Within r2SCAN + transition-state theory with a kT/h prefactor, near-interface regular In–O bond, a-Al₂O₃ on a-InGaZnO₄ (2.0 Å into the amorphous InGaZnO4 from interface 1, total charge 0, reaction: In-O + NH3 → In-NH2 + H-O) (remark: one path at one site in one model; the bonds that change differ from those named; an end point may not be fully relaxed; more than one step, with one saddle converged; not checked against measurements) is found to have a log10(k_forward [s⁻¹]), ZPE included, at 125 °C of 2.0 and a log10(k_forward [s⁻¹]), ZPE included, at 400 °C of 6.7.

an O vacancy near the interface of Al2O3 on Al0.25Ga0.75N(0001) (0.8 Å into the amorphous Al2O3 from interface 1, the Ga face, (0001), of Al0.25Ga0.75N against Al2O3, total charge +2, reaction: H in the O vacancy + H on a nearby anion → the vacancy + H2) was studied in HISS + transition-state theory with a kT/h prefactor (remark: one path at one site in one model; not checked against measurements), where its log10(k_forward [s⁻¹]), ZPE included, at 125 °C equals -1.5 and its log10(k_forward [s⁻¹]), ZPE included, at 400 °C equals 4.6.

Within RPBE + transition-state theory with a kT/h prefactor, near-interface regular Hf–O bond, a-HfO₂ on a-In₂O₃ (2.0 Å into the amorphous HfO2 from interface 1, total charge 0, reaction: Hf-O + H2 → Hf-H + H-O) (remark: one path at one site in one model; an end point may not be fully relaxed; not checked against measurements) is found to have a log10(k_forward [s⁻¹]), ZPE included, at 125 °C of -8.1 and a log10(k_forward [s⁻¹]), ZPE included, at 400 °C of 0.7.

Within r2SCAN + transition-state theory with a kT/h prefactor, near-interface regular In–O bond, a-Al₂O₃ on a-InGaZn₄O₇ (2.0 Å into the amorphous InGaZn4O7 from interface 2, total charge 0, reaction: In-O + H2 → In-H + H-O) (remark: one path at one site in one model; not checked against measurements) is found to have a log10(k_forward [s⁻¹]), ZPE included, at 125 °C of 3.3, a log10(k_forward [s⁻¹]), ZPE included, at 400 °C of 7.5, a zero-point-corrected log10 of the reverse reaction rate in s⁻¹ at 125 °C of 8.1 and a zero-point-corrected log10 of the reverse reaction rate in s⁻¹ at 400 °C of 10.3.

Within HSE06 + transition-state theory with a kT/h prefactor, near-interface V_N, Si₃N₄ on the polar faces of GaN (3.3 Å into the GaN from interface 2, the N face, (000-1), of GaN against Si3N4, total charge +2, reaction: H in the N vacancy → the vacancy + H on a nearby anion) (remark: one path at one site in one model; a higher saddle may be missing; not checked against measurements) is found to have a log10(k_forward [s⁻¹]), ZPE included, at 125 °C of -9.3, a log10(k_forward [s⁻¹]), ZPE included, at 400 °C of 0.0, a zero-point-corrected log10 of the reverse reaction rate in s⁻¹ at 125 °C of -15.4 and a zero-point-corrected log10 of the reverse reaction rate in s⁻¹ at 400 °C of -3.6.

a Si dangling bond (backed by two Ge and one O) near the interface of HfO2/SiO2 on Si0.75Ge0.25(001) strained to Si (0.4 Å into the Si0.75Ge0.25 from interface 4, the lower (001) face of Si0.75Ge0.25 against SiO2, total charge 0, reaction: Si-H → bare Si + H in a nearby bond) was studied in RPBE + transition-state theory with a kT/h prefactor (remark: one path at one site in one model; the bonds that change differ from those named; the same calculation in HSE06 missed its lab check), where its log10(k_forward [s⁻¹]), ZPE included, at 125 °C equals -18.9, its log10(k_forward [s⁻¹]), ZPE included, at 400 °C equals -5.7, its zero-point-corrected log10 of the reverse reaction rate in s⁻¹ at 125 °C equals 0.4 and its zero-point-corrected log10 of the reverse reaction rate in s⁻¹ at 400 °C equals 5.7.

Within RPBE + transition-state theory with a kT/h prefactor, a regular In-O bond near the interface of amorphous SiO2 on amorphous InGaZnO4 (1.8 Å into the amorphous InGaZnO4 from interface 1, total charge 0, reaction: among the atoms of In-O + HF, a step that breaks In-O, In-O, Zn-O, Zn-F, Zn-O and O-H and forms In-O, In-F, Zn-O, Zn-O and O-H) (remark: one path at one site in one model; a more direct path may be much lower; may include a change elsewhere in the stack; not checked against measurements) is found to have a log10(k_forward [s⁻¹]), ZPE included, at 125 °C of 1.2, a log10(k_forward [s⁻¹]), ZPE included, at 400 °C of 6.2, a zero-point-corrected log10 of the reverse reaction rate in s⁻¹ at 125 °C of -1.3 and a zero-point-corrected log10 of the reverse reaction rate in s⁻¹ at 400 °C of 4.7.

a near-interface Si dangling bond with three C back-bonds at SiO₂ on both polar faces of 4H-SiC, in model 3 (0.6 Å into the 4H-SiC from interface 1, the Si face, (0001), of 4H-SiC against SiO2, total charge 0, reaction: Si-H → bare Si + H in a nearby bond) was studied in RPBE + transition-state theory with a kT/h prefactor (remark: one path at one site in one model; the bonds that change differ from those named; the same calculation in HSE06 missed its lab check), where its log10(k_forward [s⁻¹]), ZPE included, at 125 °C equals -39.4, its log10(k_forward [s⁻¹]), ZPE included, at 400 °C equals -17.8, its zero-point-corrected log10 of the reverse reaction rate in s⁻¹ at 125 °C equals 9.4 and its zero-point-corrected log10 of the reverse reaction rate in s⁻¹ at 400 °C equals 11.1.

Within HISS + transition-state theory with a kT/h prefactor, a Si dangling bond (backed by two Si and one Ge, a model of the Pb1 centre) near the interface of SiO₂ on biaxially strained Si₀.₇₅Ge₀.₂₅(001) (in-plane lattice constant of Si) (1.0 Å into the Si0.75Ge0.25 from interface 1, total charge +1, reaction: Si-H + H in a bond of the channel → bare Si + H2) (remark: one path at one site in one model; the H2 is bound to the site; the reactants have a lower arrangement; the same calculation in HSE06 missed its lab check) is found to have a log10(k_forward [s⁻¹]), ZPE included, at 125 °C of 3.7 and a log10(k_forward [s⁻¹]), ZPE included, at 400 °C of 7.7.

Within HSE06 + transition-state theory with a kT/h prefactor, an O vacancy near the amorphous SiO₂/β-Ga₂O₃(010) interface (0.8 Å into the β-Ga2O3 from interface 1, total charge +1, reaction: H in the O vacancy → the vacancy + H on a nearby anion) (remark: one path at one site in one model; may include a change elsewhere in the stack; not checked against measurements) is found to have a log10(k_forward [s⁻¹]), ZPE included, at 125 °C of -8.3 and a log10(k_forward [s⁻¹]), ZPE included, at 400 °C of 0.6.

Within HISS + transition-state theory with a kT/h prefactor, near-interface regular Zn–O bond, a-Al₂O₃ on a-InGa₃Zn₂O₈ (1.6 Å into the amorphous InGa3Zn2O8 from interface 1, total charge 0, reaction: Zn-O + H2 → Zn-H + H-O) (remark: one path at one site in one model; not checked against measurements) is found to have a log10(k_forward [s⁻¹]), ZPE included, at 125 °C of 7.4, a log10(k_forward [s⁻¹]), ZPE included, at 400 °C of 9.9, a zero-point-corrected log10 of the reverse reaction rate in s⁻¹ at 125 °C of 10.0 and a zero-point-corrected log10 of the reverse reaction rate in s⁻¹ at 400 °C of 11.4.

Within HSE06 + transition-state theory with a kT/h prefactor, near-interface oxygen vacancy in a-Al₂O₃/a-In₃GaZn₂O₈ (1.3 Å into the amorphous In3GaZn2O8 from interface 1, total charge +1, reaction: H in the O vacancy → the vacancy + H on a nearby anion) (remark: one path at one site in one model; not checked against measurements) is found to have a log10(k_forward [s⁻¹]), ZPE included, at 125 °C of -3.9, a log10(k_forward [s⁻¹]), ZPE included, at 400 °C of 3.2, a zero-point-corrected log10 of the reverse reaction rate in s⁻¹ at 125 °C of 2.1 and a zero-point-corrected log10 of the reverse reaction rate in s⁻¹ at 400 °C of 6.8.

Within HSE06 + transition-state theory with a kT/h prefactor, an O vacancy in the interfacial region between an amorphous Al₂O₃ film and the ZnO(112̄0) substrate (5.5 Å into the ZnO from interface 1, total charge +1, reaction: H in the O vacancy → the vacancy + H on a nearby anion) (remark: one path at one site in one model; not checked against measurements) is found to have a log10(k_forward [s⁻¹]), ZPE included, at 125 °C of -12.1 and a log10(k_forward [s⁻¹]), ZPE included, at 400 °C of -1.7.

Within r2SCAN + transition-state theory with a kT/h prefactor, an O vacancy near the interface of amorphous HfO2 on amorphous InGaZn4O7 (1.8 Å into the amorphous InGaZn4O7 from interface 1, total charge +1, reaction: H in the O vacancy → the vacancy + H on a nearby anion) (remark: one path at one site in one model; not checked against measurements) is found to have a log10(k_forward [s⁻¹]), ZPE included, at 125 °C of -1.8 and a log10(k_forward [s⁻¹]), ZPE included, at 400 °C of 4.4.

an O vacancy near the interface of amorphous Al2O3 on bixbyite In2O3(001) (0.0 Å into the bixbyite In2O3 from interface 1, total charge +2, reaction: H in the O vacancy + H on a nearby anion → the vacancy + H2) was studied in HSE06 + transition-state theory with a kT/h prefactor (remark: one path at one site in one model; not checked against measurements), where its log10(k_forward [s⁻¹]), ZPE included, at 125 °C equals -3.4 and its log10(k_forward [s⁻¹]), ZPE included, at 400 °C equals 3.5.

Within r2SCAN + transition-state theory with a kT/h prefactor, a regular Si-Si bond near the interface of Si4O5N2 on Si(001) (1.0 Å into the Si from interface 1, total charge 0, reaction: Si-Si + NH3 → Si-NH2 + H-Si) (remark: one path at one site in one model; not checked against measurements) is found to have a log10(k_forward [s⁻¹]), ZPE included, at 125 °C of -14.6, a log10(k_forward [s⁻¹]), ZPE included, at 400 °C of -3.1, a zero-point-corrected log10 of the reverse reaction rate in s⁻¹ at 125 °C of -7.0 and a zero-point-corrected log10 of the reverse reaction rate in s⁻¹ at 400 °C of 1.4.

an As dangling bond (back-bonds to one As, one Ga and one In) near Al₂O₃ on In₀.₅Ga₀.₅As(001) with an As-terminated surface (1.4 Å into the In0.5Ga0.5As from interface 2, the lower As-terminated (001) face of In0.5Ga0.5As against Al2O3, total charge 0, reaction: among the atoms of As• + HCl, a step that breaks As-H and forms As-H) was studied in RPBE + transition-state theory with a kT/h prefactor (remark: one path at one site in one model; a more direct path may be much lower; not checked against measurements), where its log10(k_forward [s⁻¹]), ZPE included, at 125 °C equals -3.2, its log10(k_forward [s⁻¹]), ZPE included, at 400 °C equals 3.6, its zero-point-corrected log10 of the reverse reaction rate in s⁻¹ at 125 °C equals -5.1 and its zero-point-corrected log10 of the reverse reaction rate in s⁻¹ at 400 °C equals 2.5.

Within LC-ωPBE + transition-state theory with a kT/h prefactor, a Si dangling bond (backed by two O and one Ge) near the interface of SiO2 on Ge(001) (1.1 Å into the amorphous SiO2 from interface 2, total charge 0, reaction: Si• + HF → Si-F + H) (remark: one path at one site in one model; the released atom ends up bonded, not free; not checked against measurements) is found to have a log10(k_forward [s⁻¹]), ZPE included, at 125 °C of 8.5 and a log10(k_forward [s⁻¹]), ZPE included, at 400 °C of 10.5.

Within r2SCAN + transition-state theory with a kT/h prefactor, a silicon dangling bond with two O back-bonds and one Si back-bond near the SiO₂/Si(001) interface (model no. 2) (0.9 Å into the amorphous SiO2 from interface 1, total charge 0, reaction: Si-H + H′2 → Si-H′ + HH′) (remark: one path at one site in one model; the same calculation in HSE06 missed its lab check) is found to have a log10(k_forward [s⁻¹]), ZPE included, at 125 °C of -15.6, a log10(k_forward [s⁻¹]), ZPE included, at 400 °C of -3.7, a zero-point-corrected log10 of the reverse reaction rate in s⁻¹ at 125 °C of -17.4 and a zero-point-corrected log10 of the reverse reaction rate in s⁻¹ at 400 °C of -4.8.

Within HSE06 + transition-state theory with a kT/h prefactor, a threefold-coordinated Ga atom with one dangling bond and three N neighbours, near the interface between SiO₂ and the polar faces of Al₀.₂₅Ga₀.₇₅N (0.6 Å into the Al0.25Ga0.75N from interface 1, the metal face, (0001), of Al0.25Ga0.75N against SiO2, total charge 0, reaction: Ga• + H2 → Ga-H + H) (remark: one path at one site in one model; the H2 is bound to the site; the released atom ends up bonded, not free; not checked against measurements) is found to have a log10(k_forward [s⁻¹]), ZPE included, at 125 °C of -1.5, a log10(k_forward [s⁻¹]), ZPE included, at 400 °C of 4.6, a zero-point-corrected log10 of the reverse reaction rate in s⁻¹ at 125 °C of 0.3 and a zero-point-corrected log10 of the reverse reaction rate in s⁻¹ at 400 °C of 5.7.

a Si dangling bond (backed by two Si and one O) near the interface of Hf0.5Zr0.5O2/SiO2 on Si(001) (0.6 Å into the Si from interface 1, the upper (001) face of Si against SiO2, total charge 0, reaction: Si• + H2 → Si-H + H) was studied in RPBE + transition-state theory with a kT/h prefactor (remark: one path at one site in one model; the released atom ends up bonded, not free; the same calculation in HSE06 missed its lab check), where its log10(k_forward [s⁻¹]), ZPE included, at 125 °C equals 4.3, its log10(k_forward [s⁻¹]), ZPE included, at 400 °C equals 8.0, its zero-point-corrected log10 of the reverse reaction rate in s⁻¹ at 125 °C equals 7.6 and its zero-point-corrected log10 of the reverse reaction rate in s⁻¹ at 400 °C equals 10.0.

the dangling orbital on arsenic coordinated by two Ga and one Al in the vicinity of the interface that Al₂O₃ forms with the As-terminated (001) surface of GaAs (1.0 Å into the GaAs from interface 2, the lower As-terminated (001) face of GaAs against Al2O3, total charge 0, reaction: As• + H2 → As-H + H) was studied in LC-ωPBE + transition-state theory with a kT/h prefactor (remark: one path at one site in one model; the released atom ends up bonded, not free; not checked against measurements), where its log10(k_forward [s⁻¹]), ZPE included, at 125 °C equals 3.4 and its log10(k_forward [s⁻¹]), ZPE included, at 400 °C equals 7.5.

Within LC-ωPBE + transition-state theory with a kT/h prefactor, a Si dangling bond back-bonded to three Si atoms near the Si₂N₂O/Si(001) interface (1.0 Å into the Si from interface 2, total charge 0, reaction: Si• + HF → Si-F + H) (remark: one path at one site in one model; a route with other bond changes is lower; the released atom ends up bonded, not free; an end point may not be fully relaxed; not checked against measurements) is found to have a log10(k_forward [s⁻¹]), ZPE included, at 125 °C of 0.1, a log10(k_forward [s⁻¹]), ZPE included, at 400 °C of 5.6, a zero-point-corrected log10 of the reverse reaction rate in s⁻¹ at 125 °C of -8.1 and a zero-point-corrected log10 of the reverse reaction rate in s⁻¹ at 400 °C of 0.7.

silicon dangling bond with two Si neighbors and one O neighbor, near the interface between Si(001) and HfO₂ (0.6 Å into the Si from interface 2, the lower (001) face of Si against HfO2, total charge 0, reaction: Si-H + H′2 → Si-H′ + HH′) was studied in HISS + transition-state theory with a kT/h prefactor (remark: one path at one site in one model; the reactants have a lower arrangement; the same calculation in HSE06 missed its lab check), where its log10(k_forward [s⁻¹]), ZPE included, at 125 °C equals -9.8 and its log10(k_forward [s⁻¹]), ZPE included, at 400 °C equals -0.3.

Within HISS + transition-state theory with a kT/h prefactor, silicon dangling bond with two Si neighbors and one O neighbor, near the interface between Si(001) and Al₂O₃ (0.6 Å into the Si from interface 2, the lower (001) face of Si against Al2O3, total charge 0, reaction: Si• + H2O → Si-OH + H) (remark: one path at one site in one model; the molecule starts bonded to another atom; a route with other bond changes is lower; the released atom ends up bonded, not free; an end point may not be fully relaxed; not checked against measurements) is found to have a log10(k_forward [s⁻¹]), ZPE included, at 125 °C of -7.4 and a log10(k_forward [s⁻¹]), ZPE included, at 400 °C of 1.1.

an O vacancy near the interface of amorphous HfO2 on amorphous InGaZnO4 (1.5 Å into the amorphous HfO2 from interface 2, total charge +1, reaction: H in the O vacancy → the vacancy + H on a nearby anion) was studied in HISS + transition-state theory with a kT/h prefactor (remark: one path at one site in one model; not checked against measurements), where its log10(k_forward [s⁻¹]), ZPE included, at 125 °C equals -2.2, its log10(k_forward [s⁻¹]), ZPE included, at 400 °C equals 4.2, its zero-point-corrected log10 of the reverse reaction rate in s⁻¹ at 125 °C equals 2.6 and its zero-point-corrected log10 of the reverse reaction rate in s⁻¹ at 400 °C equals 7.0.

Within RPBE + transition-state theory with a kT/h prefactor, a Ge dangling bond back-bonded to three Ge atoms near the GeO₂/Ge(001) interface (1.5 Å into the Ge from interface 2, total charge 0, reaction: Ge-H → bare Ge + H on a nearby anion) (remark: one path at one site in one model; not checked against measurements) is found to have a log10(k_forward [s⁻¹]), ZPE included, at 125 °C of 8.2 and a log10(k_forward [s⁻¹]), ZPE included, at 400 °C of 10.4.

Within HISS + transition-state theory with a kT/h prefactor, a Si dangling bond (backed by two Si and one O) near the interface of HfO2/SiO2 on Si(001) (0.6 Å into the Si from interface 1, the upper (001) face of Si against SiO2, total charge 0, reaction: Si-H + HF → Si-F + H2) (remark: one path at one site in one model; not checked against measurements) is found to have a log10(k_forward [s⁻¹]), ZPE included, at 125 °C of 3.2, a log10(k_forward [s⁻¹]), ZPE included, at 400 °C of 7.4, a zero-point-corrected log10 of the reverse reaction rate in s⁻¹ at 125 °C of -22.9 and a zero-point-corrected log10 of the reverse reaction rate in s⁻¹ at 400 °C of -8.0.